Computed values

CN (Pnnm) by HSE -> calculated minimum direct band gap 6.067 eV
AuAgF6 (P312) by HSE -> calculated minimum direct band gap 1.331 eV
HgSn2Pb2S5 (Cm), +1% biaxial strain in the (001) plane by HSEsol -> calculated minimum direct band gap 1.006 eV
ScSeCl (Pmmn) by r2SCAN50 -> calculated minimum direct band gap 5.095 eV, optical transition energy (median) 9.165 eV
In2Na2S3Te (C2), on the lattice of Ag2In2S3Te by AM05 -> calculated minimum direct band gap 1.892 eV
C14H14N4O4 (P-1), at 0.5 GPa by GW (G0W0 from PBE) -> calculated minimum direct band gap 4.198 eV
germanium tetraiodide (I-42m) by N12-SX -> calculated minimum direct band gap 2.791 eV
SnZrHf4N8 (Amm2), +1.2% uniaxial strain along [010] by MS2 -> calculated minimum direct band gap 0.680 eV
ordered GeS0.4Se1.6 (C2/m), on the lattice of Sn5S2Se8 by HSE -> calculated minimum direct band gap 0.726 eV
CdLaPS (R-3m) by HSE -> calculated minimum direct band gap 1.257 eV
AlGa4P2As3 (Imm2), -1.2% biaxial strain in the (010) plane by r²SCAN -> calculated minimum direct band gap 1.475 eV
AlCoSc2O6 (R3) by r²SCAN -> calculated minimum direct band gap 2.054 eV